Simulation summary

PBEsol predicts that TaSi2C3 (space group Cmc21) has a cell volume per atom of 11.2 Å³/atom. PET-OMAD-S (machine-learned potential) predicts that a v_N (q = 0) center (site 4 of 7) in Sc₄In₂AlN₇ (space group No. 44) (28-atom cell, μi = μi(pure element)) has a formation energy of 2.64 eV.